Within transition-state theory on rev-vdW-DF2//r2SCAN+rVV10, the reaction [C5H7O2]* + MoOF4 → F* + [C5H7O2]MoOF3* at a full inhibitor layer of acetylacetone (enol) (bound by Hacac → C5H7O2* + ½ H2; 3.4 per nm²) on bare TiN(100) (1.78 nm² cell, gas at 10 Pa) (remark: not checked against measurements; each molecule is taken to wait as the bound ion; its electronic state is in doubt; the adsorbed precursor is ionized, so this holds only at about one per cell; the product can fall back, so it assumes a further step that takes 1 s; with estimated vibrations) is found to have a log10 of the net rate per site in s⁻¹, ignoring competing reactions (250 °C) of -10.4, a log10 of the net rate per site in s⁻¹, ignoring competing reactions (400 °C) of -10.7 and a log10 of the net rate per site in s⁻¹, ignoring competing reactions (550 °C) of -11.3. The reaction aniline → NHPh* + H* (by N-H scission, with the H going to the surface's O) on W(110)-(2×1)-O (0.5 ML, threefold hollow sites) (surface cell area 1.13 nm², p = 10 Pa) was studied in transition-state theory on optB88-vdW//r2SCAN+rVV10 (remark: r2SCAN+rVV10 missed its lab check on sticking probabilities; the product can fall back, so it assumes a further step that takes 1 s; with estimated vibrations), where its log10 of the net rate per site in s⁻¹, ignoring competing reactions (150 °C) equals -7.3, its log10 of the net rate per site in s⁻¹, ignoring competing reactions (250 °C) equals -8.2, its log10 of the net rate per site in s⁻¹, ignoring competing reactions (350 °C) equals -9.2 and its log10 of the net rate per site in s⁻¹, ignoring competing reactions (450 °C) equals -9.9. Within transition-state theory on optB88-vdW//r2SCAN+rVV10, the reaction Ru(tmm)(CO)3 → Ru(tmm)(CO)2* + CO* (Ru(tmm)(CO)3 = tricarbonyl(trimethylenemethane)ruthenium) on bare iridium(111) (surface cell area 1.02 nm², p = 10 Pa) (remark: r2SCAN+rVV10 missed its lab check on sticking probabilities; the adsorbed molecule has a nearly broken bond) is found to have a log10 of the net rate per site in s⁻¹, ignoring competing reactions (150 °C) of 4.2, a log10 of the net rate per site in s⁻¹, ignoring competing reactions (250 °C) of 4.2, a log10 of the net rate per site in s⁻¹, ignoring competing reactions (350 °C) of 4.1 and a log10 of the net rate per site in s⁻¹, ignoring competing reactions (450 °C) of 3.8. The reaction O-H* + HfCp(NMe2)3 → O-Hf(C5H5)(NMe2)2* + HNMe2 (HfCp(NMe2)3 = (cyclopentadienyl)tris(dimethylamido)hafnium) at a full inhibitor layer of benzenethiol (bound by PhSH + OH* → C6H5S* + H2O; 4.2 per nm²) on a-HfO2 (6.7 OH/nm²) (surface cell area 1.19 nm², p = 10 Pa) was studied in transition-state theory on optB88-vdW//r2SCAN+rVV10 (remark: not checked against measurements; a higher saddle may lie on the way; a surface atom is drawn up, over an unknown barrier; an unconfirmed saddle; one patch of a glass that a learned potential made; the separated products may be too high; with estimated vibrations), where its log10 of the net rate per site in s⁻¹, ignoring competing reactions (150 °C) equals -33.6, its log10 of the net rate per site in s⁻¹, ignoring competing reactions (250 °C) equals -28.6 and its log10 of the net rate per site in s⁻¹, ignoring competing reactions (350 °C) equals -25.1. Within transition-state theory on r2SCAN+rVV10, the reaction C3H4F3S* + H* → CF3C2H4SH at a full inhibitor layer of CF3C2H4SH (bound by CF3C2H4SH + OH* → C3H4SF3* + H2O; 2.7 per nm²) on amorphous Al2O3 with 7.2 OH per nm² (1.11 nm² cell) (remark: this method missed its lab check on layers' densities and losses; one patch of a glass that a learned potential made; the loss may only thin the layer; the slab has a lower form) is found to have a log10 of the net rate per site in s⁻¹, ignoring competing reactions (150 °C) of 6.6, a log10 of the net rate per site in s⁻¹, ignoring competing reactions (250 °C) of 8.9, a log10 of the net rate per site in s⁻¹, ignoring competing reactions (350 °C) of 10.4 and a log10 of the net rate per site in s⁻¹, ignoring competing reactions (450 °C) of 11.4. The reaction HfCl4 → HfCl3* + Cl* at a full inhibitor layer of benzotriazole (bound by benzotriazole → C6H4N3* + ½ H2; 4.7 per nm²), less one molecule per cell, on bare copper(111) (surface cell area 1.48 nm², p = 10 Pa) was studied in transition-state theory on optB88-vdW//r2SCAN+rVV10 (remark: not checked against measurements; the inhibitors move aside, over an unknown barrier; the product can fall back, so it assumes a further step that takes 1 s; with estimated vibrations), where its log10 of the net rate per site in s⁻¹, ignoring competing reactions (150 °C) equals -12.1, its log10 of the net rate per site in s⁻¹, ignoring competing reactions (250 °C) equals -10.3 and its log10 of the net rate per site in s⁻¹, ignoring competing reactions (350 °C) equals -10.5. The reaction HfCl4 → HfCl3* + Cl* on amorphous SiO2 surface with a Si-CH3 density of 4.1 nm⁻² (surface cell area 1.45 nm², p = 10 Pa) was studied in transition-state theory on HSE06-D3(BJ)//r2SCAN+rVV10 (remark: r2SCAN+rVV10 missed its lab check on sticking probabilities; an unconfirmed saddle; may include the release of crowding strain; one patch of a glass that a learned potential made; the slab may have a lower form; with estimated vibrations), where its log10 of the net rate per site in s⁻¹, ignoring competing reactions (150 °C) equals -11.7, its log10 of the net rate per site in s⁻¹, ignoring competing reactions (250 °C) equals -9.4, its log10 of the net rate per site in s⁻¹, ignoring competing reactions (350 °C) equals -7.9 and its log10 of the net rate per site in s⁻¹, ignoring competing reactions (450 °C) equals -6.7. Within transition-state theory on optB88-vdW//r2SCAN+rVV10, the reaction Mo(MeCp)(CO)2(NO) → C8H6MoNO3* + H* (by C-H scission; Mo(MeCp)(CO)2(NO) = dicarbonyl(methylcyclopentadienyl)(nitrosyl)molybdenum) on OH-covered Cu2O(100) (5.6 bridging OH per nm²), a model for native Cu oxide (surface cell area 1.43 nm², p = 10 Pa) (remark: r2SCAN+rVV10 missed its lab check on sticking probabilities; a by-product's leaving isn't counted; a lower path may exist; the product can fall back, so it assumes a further step that takes 1 s; with estimated vibrations) is found to have a log10 of the net rate per site in s⁻¹, ignoring competing reactions (150 °C) of -12.9, a log10 of the net rate per site in s⁻¹, ignoring competing reactions (250 °C) of -13.3, a log10 of the net rate per site in s⁻¹, ignoring competing reactions (350 °C) of -13.5 and a log10 of the net rate per site in s⁻¹, ignoring competing reactions (450 °C) of -13.7. The reaction [C2H3O2]* + Mo(NMe2)4 → NMe2* + [C2H3O2]Mo(NMe2)3 (Mo(NMe2)4 = tetrakis(dimethylamido)molybdenum) at a full inhibitor layer of acetic acid (bound by AcOH + NH2* → C2H3O2* + NH3; 4.3 per nm²) on amorphous Si3N4, surface groups: 4.3 NH2/nm² + 4.3 NH/nm² (surface cell area 1.16 nm², p = 10 Pa) was studied in transition-state theory on optB88-vdW//r2SCAN+rVV10 (remark: not checked against measurements; its edge-sharing tetrahedra may be unusually reactive; one patch of a glass that a learned potential made; the slab has a lower form; with estimated vibrations), where its log10 of the net rate per site in s⁻¹, ignoring competing reactions (150 °C) equals -21.3, its log10 of the net rate per site in s⁻¹, ignoring competing reactions (250 °C) equals -17.8 and its log10 of the net rate per site in s⁻¹, ignoring competing reactions (350 °C) equals -15.4. The reaction CHO2* → CHO* + O* at a full inhibitor layer of HCOOH (bound by HCOOH → CHO2* + ½ H2; 7.2 per nm²) on bare molybdenum(110) (1.54 nm² surface unit cell) was studied in transition-state theory on optB88-vdW//r2SCAN+rVV10 (remark: r2SCAN+rVV10 missed its lab check on layers' densities and losses; the product can fall back, so it assumes a further step that takes 1 s; the products may lie far above their lowest places; with estimated vibrations), where its log10 of the net rate per site in s⁻¹, ignoring competing reactions (150 °C) equals -18.0, its log10 of the net rate per site in s⁻¹, ignoring competing reactions (250 °C) equals -14.6, its log10 of the net rate per site in s⁻¹, ignoring competing reactions (350 °C) equals -12.3 and its log10 of the net rate per site in s⁻¹, ignoring competing reactions (450 °C) equals -10.7. Within transition-state theory on ωB97M-V//r2SCAN+rVV10, the reaction AsH3 → AsH2* + H* (opening one of the surface's Si-Si bonds) on Si(110), with one H on each top Si atom (1.25 nm² cell, gas at 10 Pa) (remark: r2SCAN+rVV10 missed its lab check on sticking probabilities; the product can fall back, so it assumes a further step that takes 1 s; with estimated vibrations) is found to have a log10 of the net rate per site in s⁻¹, ignoring competing reactions (150 °C) of -23.9, a log10 of the net rate per site in s⁻¹, ignoring competing reactions (250 °C) of -19.0, a log10 of the net rate per site in s⁻¹, ignoring competing reactions (350 °C) of -15.7 and a log10 of the net rate per site in s⁻¹, ignoring competing reactions (450 °C) of -13.4. The reaction O-H* + HfCl4 → O-HfCl3* + HCl at a full inhibitor layer of (dimethylamino)trimethylsilane (bound by SiMe3(NMe2) + H* → SiC3H9* + C2H7N; 3.9 per nm²), less one molecule per cell, on amorphous Ta2O5 with 4.7 OH per nm² (1.27 nm² cell, gas at 10 Pa) was studied in transition-state theory on optB88-vdW//r2SCAN+rVV10 (remark: not checked against measurements; one patch of a glass that a learned potential made; the slab has a lower form; with estimated vibrations), where its log10 of the net rate per site in s⁻¹, ignoring competing reactions (150 °C) equals -1.4, its log10 of the net rate per site in s⁻¹, ignoring competing reactions (250 °C) equals -1.3 and its log10 of the net rate per site in s⁻¹, ignoring competing reactions (350 °C) equals -1.1. Within transition-state theory on optB88-vdW//r2SCAN+rVV10, the reaction Mo(CO)6 → Mo(CO)5* + CO on Si0.5Ge0.5(100)-(2×1), with one H on each dimer atom (1.22 nm² cell, gas at 10 Pa) (remark: r2SCAN+rVV10 missed its lab check on sticking probabilities; one random arrangement of the alloy) is found to have a log10 of the net rate per site in s⁻¹, ignoring competing reactions (150 °C) of -9.1, a log10 of the net rate per site in s⁻¹, ignoring competing reactions (250 °C) of -7.2, a log10 of the net rate per site in s⁻¹, ignoring competing reactions (350 °C) of -5.9 and a log10 of the net rate per site in s⁻¹, ignoring competing reactions (450 °C) of -4.9. Within transition-state theory on HSE06-D3(BJ)//r2SCAN+rVV10, the reaction HfCl4 → HfCl3* + Cl* on a-InGaZnO4 (6.9 OH/nm²) (surface cell area 1.16 nm², p = 10 Pa) (remark: r2SCAN+rVV10 missed its lab check on sticking probabilities; a lower path may exist; an unconfirmed saddle; includes a rearrangement of the surface; one patch of a glass that a learned potential made; other bonds change too; the adsorbed molecule has a nearly broken bond; the product can fall back, so it assumes a further step that takes 1 s; the slab has a lower form; with estimated vibrations) is found to have a log10 of the net rate per site in s⁻¹, ignoring competing reactions (150 °C) of -5.3, a log10 of the net rate per site in s⁻¹, ignoring competing reactions (250 °C) of -2.1, a log10 of the net rate per site in s⁻¹, ignoring competing reactions (350 °C) of -1.3 and a log10 of the net rate per site in s⁻¹, ignoring competing reactions (450 °C) of -1.0. The reaction Ru(dmbd)(CO)3 → Ru(dmbd)(CO)2* + CO* (Ru(dmbd)(CO)3 = tricarbonyl(2,3-dimethylbutadiene)ruthenium) at a full inhibitor layer of aniline (bound by aniline → C6H6N* + ½ H2; 1.9 per nm²), less one molecule per cell, on bare ruthenium(0001) (surface cell area 1.57 nm², p = 10 Pa) was studied in transition-state theory on rev-vdW-DF2//r2SCAN+rVV10 (remark: not checked against measurements; an upper limit; with estimated vibrations), where its log10 of the net rate per site in s⁻¹, ignoring competing reactions (150 °C) equals 4.2, its log10 of the net rate per site in s⁻¹, ignoring competing reactions (250 °C) equals 4.1 and its log10 of the net rate per site in s⁻¹, ignoring competing reactions (350 °C) equals 4.1. The reaction SiMe3(NMe2) → SiMe3* + NMe2* (SiMe3(NMe2) = (dimethylamino)trimethylsilane) on bare platinum(111) (surface cell area 1.07 nm², p = 10 Pa) was studied in transition-state theory on r2SCAN+rVV10 (remark: this method missed its lab check on sticking probabilities; its electronic state is in doubt; the product can fall back, so it assumes a further step that takes 1 s; with estimated vibrations), where its log10 of the net rate per site in s⁻¹, ignoring competing reactions (150 °C) equals 0.6, its log10 of the net rate per site in s⁻¹, ignoring competing reactions (250 °C) equals 1.9, its log10 of the net rate per site in s⁻¹, ignoring competing reactions (350 °C) equals -0.6 and its log10 of the net rate per site in s⁻¹, ignoring competing reactions (450 °C) equals -2.7. Within transition-state theory on optB88-vdW//r2SCAN+rVV10, the reaction [C6H6N]* + Ru(tmm)(CO)3 → [C6H6N]Ru(tmm)(CO)2* + CO (Ru(tmm)(CO)3 = tricarbonyl(trimethylenemethane)ruthenium) at a full inhibitor layer of aniline (bound by aniline + OH* → C6H6N* + H2O; 2.7 per nm²) on a-TiO2 (4.1 OH/nm²) (surface cell area 1.46 nm², p = 10 Pa) (remark: not checked against measurements; an unconfirmed saddle; one patch of a glass that a learned potential made; the separated products may be too high; with estimated vibrations) is found to have a log10 of the net rate per site in s⁻¹, ignoring competing reactions (150 °C) of -10.3, a log10 of the net rate per site in s⁻¹, ignoring competing reactions (250 °C) of -8.6 and a log10 of the net rate per site in s⁻¹, ignoring competing reactions (350 °C) of -7.4.